Simulation summary

VSi (space group Amm2, No. 38)
functional: PBE
electronic density of states near the Fermi level (within about 0.2 eV): 0.557 states/eV per atom
⟨v_F⟩: 4.404 10⁵ m/s
ΔE (vs. Cmmm phase): -31.94 meV per atom

beta-tin Si (space group I4_1/amd, No. 141), +1.5% axial strain in the [110] direction
functional: PBEsol
electronic density of states near the Fermi level (within about 0.2 eV): 0.357 states/eV per atom
⟨v_F⟩: 12.73 10⁵ m/s
total energy per atom referenced to zero strain: 1.691 meV per atom
uniaxial normal stress (compression negative): 2.470 GPa

CsB2C6 (space group Amm2, No. 38), -0.8% axial strain in the [010] direction
functional: PBE
remark: doubtful: the k-mesh, or the interpolation on it, may be too coarse
electronic density of states near the Fermi level (within about 0.2 eV): 0.223 states/eV per atom

MoReS3Se, sheet
functional: r2SCAN
electronic density of states near the Fermi level (within about 0.2 eV): 0.572 states/eV per atom

AlGa3Nb4 (space group Pmmm, No. 47)
functional: WC
electronic density of states near the Fermi level (within about 0.2 eV): 0.537 states/eV per atom

GaBeCo2 (space group Fm-3m, No. 225), lattice fixed to that of Co2MnGa
functional: MS2
remark: doubtful
electronic density of states near the Fermi level (within about 0.2 eV): 0.354 states/eV per atom

PbGeCS (space group P3m1), -1.5% biaxial strain in the (0001) plane
functional: PBE+D3(BJ)
remark: doubtful
electronic density of states near the Fermi level (within about 0.2 eV): 0.127 states/eV per atom

PtNiGeSi (space group Pmn21)
functional: PBE
electronic density of states near the Fermi level (within about 0.2 eV): 0.260 states/eV per atom

famatinite Cu3SbS4, +2% biaxial strain parallel to (001)
functional: r2SCAN
electronic density of states near the Fermi level (within about 0.2 eV): 0.166 states/eV per atom
total energy per atom referenced to zero strain: 3.799 meV per atom
average in-plane stress (σ_xx + σ_yy)/2 (tensile > 0): 1.575 GPa

VNb2Mo3S12, two-dimensional structure, strained -3% along both in-plane axes
functional: PBEsol
electronic density of states near the Fermi level (within about 0.2 eV): 0.585 states/eV per atom

TaNb3As2P2 (space group Pmm2)
functional: r2SCAN+rVV10
electronic density of states near the Fermi level (within about 0.2 eV): 0.155 states/eV per atom

AsSb3 (space group Cm), +0.5% biaxial strain in the (100) plane
functional: rVV10
remark: doubtful
electronic density of states near the Fermi level (within about 0.2 eV): 0.075 states/eV per atom

VO2(R)
functional: PBE
electronic density of states near the Fermi level (within about 0.2 eV): 0.512 states/eV per atom
spin polarization near the Fermi level: 96.41 %

VHfAsP (space group Imm2, No. 44), lattice fixed to that of TaVAsP
functional: optB88-vdW
electronic density of states near the Fermi level (within about 0.2 eV): 0.756 states/eV per atom
⟨v_F⟩: 2.108 10⁵ m/s
spin polarization near the Fermi level: -15.75 %
maximum spin magnetic moment on a single atom: 0.274 μB

Pt3PdSiGe3 (space group Pm, No. 6), +0.8% biaxial strain parallel to (010)
functional: PBEsol
electronic density of states near the Fermi level (within about 0.2 eV): 0.251 states/eV per atom
total energy per atom referenced to zero strain: 1.178 meV per atom
average in-plane stress (σ_xx + σ_yy)/2 (tensile > 0): 1.603 GPa

1T-TaSe2 (space group P-3m1, No. 164), external pressure of 2 GPa
functional: PBEsol
electronic density of states near the Fermi level (within about 0.2 eV): 0.463 states/eV per atom
⟨v_F⟩: 6.082 10⁵ m/s

BiAgAuPd (space group R-3m, No. 166)
functional: PBEsol
electronic density of states near the Fermi level (within about 0.2 eV): 0.291 states/eV per atom

TiZrH2 (space group Pmmm, No. 47)
functional: PBE
electronic density of states near the Fermi level (within about 0.2 eV): 0.577 states/eV per atom
⟨v_F⟩: 2.916 10⁵ m/s

HfTiN2 (space group P-6m2), +1% uniaxial strain along [1-100]
functional: r2SCAN+rVV10
electronic density of states near the Fermi level (within about 0.2 eV): 0.259 states/eV per atom

Al4SbN3 (space group Cm, No. 8), lattice fixed to that of Al4AsN3
functional: r2SCAN+D4
electronic density of states near the Fermi level (within about 0.2 eV): 0.133 states/eV per atom

L1₀-ordered AgAu
functional: SCAN
electronic density of states near the Fermi level (within about 0.2 eV): 0.287 states/eV per atom
⟨v_F⟩: 12.43 10⁵ m/s

CoCuAgGe (space group F-43m, No. 216), external pressure of 10 GPa
functional: PBE
electronic density of states near the Fermi level (within about 0.2 eV): 0.657 states/eV per atom
⟨v_F⟩: 4.613 10⁵ m/s

NiSbSe4 (space group P2/m, No. 10), +2.25% biaxial strain parallel to (001)
functional: PBE
electronic density of states near the Fermi level (within about 0.2 eV): 0.476 states/eV per atom

Na (space group Im-3m, No. 229)
functional: r2SCAN+D3(BJ)
electronic density of states near the Fermi level (within about 0.2 eV): 0.441 states/eV per atom
⟨v_F⟩: 11.19 10⁵ m/s
polarization-averaged intraband plasma energy: 6.135 eV
orientation-averaged ρλ product: 14.19 10⁻¹⁶ Ω m²
measured: plasma energy 5.91 eV (from optical plasma edge, core polarisation neglected)